tetragonal TaRh intermetallic (space group P4/mmm) by r²SCAN → electrons per atom (filled shells, Ta 5d) 3.9, band centre from the Fermi level (filled shells, Ta 5d) -2.65 eV, electrons per atom (filled shells, Rh 4d) 8.2, band centre from the Fermi level (filled shells, Rh 4d) -3.16 eV